Computed values

| crystal | symmetry | functional | result |
|---|---|---|---|
| CoRuSi$_{2}$Zr | I$\bar{4}$m2 | DFT (LDA) | density of states N(E) averaged over approximately E$_{F}$ ± 0.2 eV 0.496 states/eV per atom |
| HfPdCuGa | F-43m | r2SCAN+rVV10 | mean atomic volume 15.2 Å³/atom |